Simulation summary

r²SCAN gives the 197Au Mössbauer parameters of RbAu4In2 (I4/mcm) an Au Mössbauer ΔE_Q of -2.42 mm/s, a V_zz(Au) of -20.0 ×10²¹ V/m² and a (V_xx − V_yy)/V_zz at the Au site of 0.95.

r²SCAN predicts that Eu2AuGe3 (Fmmm) has a V_zz(Au) of 24.2 ×10²¹ V/m², a (V_xx − V_yy)/V_zz at the Au site of 0.04, an absolute value of eQV_zz/h at the gold nucleus of 320 MHz and a position of the highest-frequency peak in the gold NQR spectrum of 160 MHz.

r²SCAN predicts that the 193Ir Mössbauer spectrum of LiAg3Ir2O6 (C2/m) has an Ir Mössbauer ΔE_Q of -0.72 mm/s, a V_zz(Ir) of -4.27 ×10²¹ V/m² and a (V_xx − V_yy)/V_zz at the Ir site of 0.74.

r2SCAN with spin–orbit coupling predicts that Fe2CoRh6 (Fmmm) has an anisotropy constant K of 0.28 MJ/m³ and a magneto-crystalline anisotropy energy E_MCA of 0.071 meV per magnetic atom.

r²SCAN predicts that the 193Ir Mössbauer spectrum of Li2Nb2OsIrGa2 (P-4m2) has an Ir Mössbauer ΔE_Q of -0.56 mm/s, a V_zz(Ir) of -3.61 ×10²¹ V/m² and a (V_xx − V_yy)/V_zz at the Ir site of 0.00.

r²SCAN gives CeIrGe (Pnma) an absolute value of eQV_zz/h at the germanium nucleus of 36.9 MHz and a position of the highest-frequency peak in the germanium NQR spectrum of 6.15 MHz.

r²SCAN gives Ba6IrGa (Pm) a V_zz(Ir) of 31.7 ×10²¹ V/m², a (V_xx − V_yy)/V_zz at the Ir site of 0.34, an absolute value of eQV_zz/h at the iridium nucleus of 625 MHz and a position of the highest-frequency peak in the iridium NQR spectrum of 318 MHz.

r2SCAN shifted to the HSE06 gap predicts that LiAg2PbF8 (P1) has a n(0) of 2.06, an electronic dielectric constant of 4.29, a 589 nm refractive index of 1.45, a long-wavelength birefringence of 0.584, an optical birefringence at 589 nm of 0.520 and an energy at which direct absorption first reaches 1 per micrometre of 1.22 eV.

r2SCAN with HSE06 band edges gives Sr vacancy in scheelite-type SrMoO4 (I41/a) (remark: further charges may be stable) a (2+/+) thermodynamic transition level above the valence band edge of 0.48 eV, a (2+/+) thermodynamic transition level below the conduction band edge of 4.77 eV and a (+/0) thermodynamic transition level above the valence band edge of 0.89 eV.

r²SCAN gives amorphous Te-Se-Ga (21 at.% Se and 8 at.% Ga, balance Te) a total dielectric constant (electronic + ionic) of 25.358.

r2SCAN with spin–orbit coupling predicts that Sn2P2S6 (P21/c) has a Seebeck coefficient S (undoped, DOS scattering, 900 K) of -954 uV/K.

r2SCAN with spin–orbit coupling predicts that Y2Co5Ni12 (R-3m) has an anisotropy constant K of -0.10 MJ/m³ and a magneto-crystalline anisotropy energy E_MCA of -0.0091 meV per magnetic atom.

r²SCAN predicts that Cu3InO6 (Cmmm) has an antiferromagnetic ordering temperature of 95 K, a magnetic ordering temperature in the mean-field approximation of 135 K, a Curie–Weiss temperature of -189 K, a magnon bandwidth W of 72 meV, a highest magnon speed of 33 km s⁻¹ and a magnon velocity (minimum) of 12 km s⁻¹.

r²SCAN gives the 197Au Mössbauer parameters of Nb6VAu (Cmmm) an Au Mössbauer ΔE_Q of -0.89 mm/s, a V_zz(Au) of -8.39 ×10²¹ V/m² and a (V_xx − V_yy)/V_zz at the Au site of 0.11.

r2SCAN+rVV10 predicts that Ce3Au3Bi4 (I-43d) (at 600 K) has a phonon frequency at which cumulative κ_lat reaches 50% of the total of 22 1/cm and a phonon frequency at which cumulative κ_lat reaches 90% of the total of 45 1/cm.

r²SCAN gives FeRhIr2 (P4/mmm) an absolute value of eQV_zz/h at the iridium nucleus of 97.7 MHz and a position of the highest-frequency peak in the iridium NQR spectrum of 48.9 MHz.

r²SCAN gives the 193Ir Mössbauer parameters of Li4AlIrO6 (C2) an Ir Mössbauer ΔE_Q of -4.25 mm/s, a V_zz(Ir) of -26.9 ×10²¹ V/m² and a (V_xx − V_yy)/V_zz at the Ir site of 0.38.

r2SCAN+rVV10 with HSE06 band edges gives Mn at the Zn position in CsErZnSe3 (Cmcm) (in the growth that favours it most) an energy of formation for net charge +1 with the electron chemical potential at the VBM of -0.10 eV and an energy of formation for net charge 0 with the electron chemical potential at the VBM of 0.02 eV.

r2SCAN+rVV10 predicts that TaSe4Cl6 (P-1) has an effective mass m_n* for electrons 17° away from [1−1−1] of 2.3 m_0, a m_e* at 27° from the (010) plane normal of 5.4 m_0 and an electron effective mass in a direction tilted 26 degrees from the a axis of 12 m_0.

HSE06 gives KLi4Cu3F12 (Im-3) a highest Cu on-site moment magnitude within atom-centered spheres of 0.82 μ_B.

r²SCAN gives Ca5Si2Bi (I4/mcm) a computed VBM–CBM gap of 0.19 eV.

r²SCAN predicts that Zr2Ir3Al (P63/mmc) has a V_zz(Ir) of -23.7 ×10²¹ V/m² and a (V_xx − V_yy)/V_zz at the Ir site of 0.56.

r²SCAN gives the 193Ir Mössbauer spectrum of Hf3Co2Ir (Cmmm) an Ir Mössbauer ΔE_Q of 2.65 mm/s, a V_zz(Ir) of 17.0 ×10²¹ V/m² and a (V_xx − V_yy)/V_zz at the Ir site of 0.20.

r2SCAN+rVV10 with HSE06 band edges gives monolayer BiOI on Hf(0001) (remark: this method failed a lab check: a barrier's change between two contacts, against spectra) an n-type Schottky barrier of -0.78 eV.

r2SCAN+rVV10 predicts that the 197Au Mössbauer parameters of BaGdAuTe3 (Cmcm) has an Au Mössbauer ΔE_Q of -0.59 mm/s, a V_zz(Au) of -4.84 ×10²¹ V/m² and a (V_xx − V_yy)/V_zz at the Au site of 0.95.

HSE06 predicts that Li on Be's site next to Li on Be's site in wurtzite BeO (P63mc) has a pairing energy (energy cost of separating the pair) for Li(Be)⁰ + Li(Be)⁰ ⇌ (Li(Be)–Li(Be))⁰ of 0.49 eV.

r2SCAN+rVV10 predicts that Th2IrI2 (C2/m) has a V_zz(Ir) of 19.6 ×10²¹ V/m² and a (V_xx − V_yy)/V_zz at the Ir site of 0.95.

r²SCAN predicts that Sc4Pt2Cu (R-3m) has a V_zz(Pt) of 1.72 ×10²¹ V/m² and a (V_xx − V_yy)/V_zz at the Pt site of 0.00.

r²SCAN gives BaAgAuF6 (C2) a V_zz(Au) of -14.1 ×10²¹ V/m², a (V_xx − V_yy)/V_zz at the Au site of 0.31, an absolute value of eQV_zz/h at the gold nucleus of 186 MHz and a position of the highest-frequency peak in the gold NQR spectrum of 94.4 MHz.

r²SCAN gives TiMoNi14 (P4/mmm) a Ti atomic magnetic moment μ(Ti) of -0.14 μ_B and a Mo atomic magnetic moment μ(Mo) of -0.06 μ_B.

HSE06 with spin–orbit coupling gives SnGeTe2 (Pnma) an intrinsic σ/τ along the a axis at 300 K of 0.00023 ×10¹⁸ per Ω m s, an intrinsic σ/τ along the a axis at 600 K of 0.048 ×10¹⁸ per Ω m s and an intrinsic σ/τ along the a axis at 900 K of 0.34 ×10¹⁸ per Ω m s.

DD-RSH-CAM gives a Se antisite on the Sn site in α-SnSe (remark: further charges may be stable) a (0/2−) thermodynamic transition level above the valence band edge of 0.65 eV and a (0/2−) thermodynamic transition level below the conduction band edge of 0.32 eV.